HSE gives a substitutional sodium impurity at the titanium site (Na_Ti) in geikielite (magnesium titanate) (1 out of 8) a substitutional energy of 11.7 eV.
r2SCAN+SOC gives a substitutional cadmium impurity at the indium site (Cd_In) in tetragonal Ca₂Au₃InAl₄ (P4̄m2) (1 out of 4) a substitutional energy of 0.2 eV.
r²SCAN gives a substitutional indium impurity at the tin site (In_Sn) (site 1 of 2) in monoclinic ordered PbSn₂S₁.₅Se₁.₅ (P2/m) (1 out of 8) (remark: doubtful: the cells may differ in a second way, such as a distortion that only some of them made, so their differences needn't come from the stated change) a substitutional energy of -0.1 eV.
OFR2 gives a substitutional mercury impurity at the zinc site (Hg_Zn) in rhombohedral Zn₃Si₃WO₁₂ (R3) (1 out of 6) (remark: doubtful: it includes the strain energy of another functional's geometry) a substitutional energy of 2.5 eV.
HSE gives Al substituting for Ge in HfTi9Ge6 (P312) (1 in 12) a substitutional energy of 1.1 eV.
GGA-PBEsol predicts that a substitutional germanium impurity at the aluminum site (Ge_Al) (site 2 of 3) in triclinic Ga₂Al₃N₂P₃ (P1) (1 out of 9) has a substitutional energy of 1.8 eV.
GGA-PBEsol predicts that a substitutional gallium impurity at the zinc site (Ga_Zn) (next to 1 Ni and 2 Zn) in orthorhombic La₂NiZn₃ (Pmm2) (1 out of 12) has a substitutional energy of -0.5 eV.
r²SCAN predicts that a substitutional nickel impurity at the cobalt site (Ni_Co) in monoclinic LaCoC₂ (Cc) (1 out of 8) has a substitutional energy of -0.2 eV.
MACE-MPA-0 (machine-learned potential) gives a substitutional tellurium impurity at the selenium site (Te_Se) (next to 3 Mo) in orthorhombic NbMo₃S₄Se₄ (Pmm2) (1 out of 8) (remark: doubtful: it includes the strain energy of another functional's geometry) a substitutional energy of 0.7 eV.
PET-OMat-S (machine-learned potential) gives a substitutional bromine impurity at the tellurium site (Br_Te) in hexagonal Sc₆OsTe₂ (P6̄2m) (1 out of 6) a substitutional energy of 1.0 eV.
GGA-PBEsol gives a substitutional sulfur impurity at the arsenic site (S_As) (site 2 of 2) in tetragonal In₈N₃As₅ (I4̄m2) (1 out of 10) a substitutional energy of -1.5 eV.
r²SCAN gives Sn substituting for As in Cu3AsS4 (P-43m) (1 in 4) a substitutional energy of -1.3 eV.
AM05 predicts that a substitutional bromine impurity at the boron site (Br_B) in tetragonal V₃B₂ (P4/mbm) (1 out of 12) (remark: doubtful: it includes the strain energy of another functional's geometry) has a substitutional energy of 4.9 eV.
vdW-DF2 gives Au substituting for Zn (site 4 of 5) in 15R-ZnS (R3m) (1 in 15) (remark: doubtful: it includes the strain energy of another functional's geometry) a substitutional energy of 3.1 eV.
HSE predicts that Li substituting for Ag (next to 9 Ag and 1 Sc) in ScAg5 (P4/mmm) (1 in 20) (remark: doubtful: it includes the strain energy of another functional's geometry) has a substitutional energy of -0.4 eV.
r²SCAN predicts that a substitutional lanthanum impurity at the zirconium site (La_Zr) (4-fold site) in tetragonal Zr₃GeO₈ (I4̄2m) (1 out of 6) (remark: doubtful) has a substitutional energy of 3.3 eV.
r2SCAN-L gives a substitutional zirconium impurity at the yttrium site (Zr_Y) (17-fold site) in monoclinic Y₃Ag₃Ga₈ (C2/m) (1 out of 6) (remark: doubtful: it includes the strain energy of another functional's geometry) a substitutional energy of 1.2 eV.
GGA-PBEsol predicts that a substitutional tellurium impurity at the bromine site (Te_Br) in tetragonal Cs₂AgBiBr₆ (cesium silver bismuth bromide) (I4/mmm) (1 out of 18) has a substitutional energy of 2.4 eV.
r²SCAN predicts that Sb substituting for As in Ga3AlP2As2 (Amm2) (1 in 8) has a substitutional energy of 0.9 eV.
GGA-PBEsol gives Sc substituting for Hf (6-fold site) in Hf5IrGa2 (Fmmm) (1 in 20) a substitutional energy of 0.0 eV.
GAM predicts that a substitutional zinc impurity at the copper site (Zn_Cu) (site 2 of 2) in triclinic CuBiO₂ (P1̄) (1 out of 6) (remark: doubtful: it includes the strain energy of another functional's geometry) has a substitutional energy of 0.5 eV.
HSE predicts that Hf substituting for Ti in Ba2TiO4 (P21/c) (1 in 4) (remark: doubtful: two programs disagree under PBEsol) has a substitutional energy of 0.5 eV.
r2SCAN+D3(BJ)-ATM gives Zn substituting for In (site 2 of 2) in Sc12ZrIn3 (P4/mmm) (1 in 6) (remark: doubtful: it includes the strain energy of another functional's geometry) a substitutional energy of 1.0 eV.
BEEF-vdW predicts that Hg substituting for Zn in ZnSn2 (Fm-3m) (1 in 8) has a substitutional energy of 0.5 eV.